First-principles data

[N12] strontium tin telluride (SrSn2Te3) (C2/m), (010) facet, 13.7 Å film: conduction band minimum below the vacuum level = 4.37 eV
[SCAN+rVV10] (11-20)-oriented Ga3Al2P4Sb surface (R3m), 5.9 Å film (remark: doubtful: it includes the strain energy of another functional's geometry): surface energy per unit area = 0.94 J/m2
[hybrid DFT (HSE06)] Al6AsN5 (P31m): m_e* = 0.28 m_e
[hybrid DFT (HSE06)] barium iridium oxide (Ba2IrO6) (Fm-3m): density of states within about 0.4 eV of the Fermi energy = 0.530 states/eV per atom
[DFT (r2SCAN)] Ba2Sr3Ca intermetallic (Amm2): v_t (polycrystal) = 1.199 km/s, Debye temperature derived from elastic moduli = 103.8 K
[HISS] Pd7SnGe2 (I4/mmm), (100) surface, 4.0 Å film (remark: doubtful: it includes the strain energy of another functional's geometry): surface energy per unit area = 1.27 J/m2
[WC] beta′-MoO3 (P21/c), Cu substituting for Mo (site 2 of 2), 1 in 8: total spin magnetic moment of the cell = 5 μ_B, maximum site-projected spin moment = 1.216 μ_B
[hybrid DFT (HSE06)] magnesium vanadium fluoride (MgVF6) (R-3), chlorine-for-fluorine substitution (Cl_F), 1 in 24: total spin magnetic moment of the cell = 4 μ_B, maximum site-projected spin moment = 0.835 μ_B
[hybrid DFT (HSE06)] (001)-oriented L-Mg2NF surface, 7.5 Å film: conduction band minimum below the vacuum level = 1.78 eV
[hybrid DFT (HSE06)] LaY3Au4Ge4 (C2/m): density of states within about 0.4 eV of the Fermi energy = 0.302 states/eV per atom
[r2SCAN+SOC] NbPt8 (I4/mmm), (001) surface, 3.9 Å film (remark: doubtful: it includes the strain energy of another functional's geometry): surface energy per unit area = 2.23 J/m2
[PBEsol+SOC] CrPt5, (010) film, about 12 Å thick: calculated energy band gap = 0.00 eV
[hybrid DFT (HSE06)] zirconium carbide (Zr2C) (R-3m): calculated energy band gap = 0.00 eV
[r2SCAN+SOC] lanthanum ruthenium palladium silicide (LaRuPdSi2) (I-4m2), (100) facet, 12.3 Å film: work function Φ = 4.05 eV
[GAM] Sr2Pt2In intermetallic (C2/c), (010) facet, 11.9 Å film: calculated energy band gap = 0.00 eV
[DFT (r2SCAN)] Ag2In3 intermetallic (C2/m), (100) facet, 13.5 Å film: surface energy per unit area = 0.43 J/m2